First-principles data

| compound | symmetry | system | method | ionization potential [eV] |
|---|---|---|---|---|
| TaSbO5 | Cc | (010) surface | r2SCAN | 7.45 |